DFT results

ordered Cs₀.₅Rb₀.₅PH₂ in Pm
functional: HSE06
net spin moment: 0.00 μB/atom